| compound | functional | remark | electron injection barrier from GaAs at the most stable face (HSE06) [eV] | HSE06 hole injection barrier from GaAs at the lowest-energy surface [eV] | HSE06 limiting barrier height for carriers from GaAs [eV] |
|---|---|---|---|---|---|
| perovskite neodymium orthochromite(1 2 1) surface | band alignment (HSE06, as a correction to r²SCAN+U+rVV10) | 4f levels left out | 1.71 | 1.25 | 1.25 |